{"formula": "a free-standing (101) film of 6 cation layers cut from tetragonal (P42/nmc) ZrO2", "case": "indexed on a 3.6 × 3.6 × 5.2 Å cell, with 2 H2O taken up on each face per 45 Å² cell", "xc": "one-shot HSE06 on r2SCAN+rVV10 orbitals and geometries", "remark": "not checked against measurements; sensitive to the arrangement of H; the k-mesh can miss a band edge", "depth of the bulk conduction band minimum below the mean vacuum level of the two faces [eV]": 1.90}
{"formula": "a free-standing (001) film of 5 cation layers cut from θ (C2/m) Al2O3", "case": "indexed on a 11.8 × 2.9 × 5.6 Å cell, bare", "xc": "HSE06 on r2SCAN+rVV10 geometries", "remark": "not checked against measurements; the k-mesh can miss a band edge", "EEA from the bulk CB edge on the high-vacuum-level side of the film [eV]": 4.35}
{"formula": "a free-standing (011) film of 8 cation layers cut from polar orthorhombic (Pca21) HfO2", "case": "polar axis c, 1×2 cell, with 1 × (OH⁻ added on the positive face and H⁺ added on the negative face) per 74 Å² cell", "xc": "one-shot HSE06 on r2SCAN+rVV10 orbitals and geometries", "remark": "not checked against measurements; sensitive to the arrangement of H; the k-mesh can miss a band edge", "χ (bulk CBM, P⁺ surface) [eV]": 1.13}
{"formula": "a free-standing (001) film of 6 cation layers cut from α-PbO2-type (Pbcn) GeO2", "case": "indexed on a 4.3 × 5.3 × 4.8 Å cell, bare", "xc": "r2SCAN+rVV10", "remark": "not checked against measurements; the k-mesh can miss a band edge", "depth of the bulk conduction band minimum below the mean vacuum level of the two faces [eV]": 6.30}